DFT results

DFT (r2SCAN) predicts that V6GeAs (No. 200) has a ρ of 7.15 g/cc, a decomposition energy ΔEd (compound minus competing phases) of -4 meV per atom, an atomization energy per atom of 4.81 eV atom⁻¹ and a density of states at the Fermi level of 0.98 per eV per atom.